* Mo$_2$O$_5$Cl$_2$ in P$\bar{1}$: r²SCAN+D4 formation energy from the elements -1.82 eV atom⁻¹
* Cu: the Cu(111) surface with 1 O and 1 Si added, structure eebff7: PBEsol energy change from the start -0.25 eV
* PbFCl-type NpOCl: r²SCAN largest site-resolved magnetic moment 3.37 Bohr magnetons, μ_0M_s 0.00 T, E(lowest non-FM order) − E(FM) -9 meV per magnetic atom
* NbIrGe in Pnma, (112) face: r²SCAN surface energy 1.90 J/m^2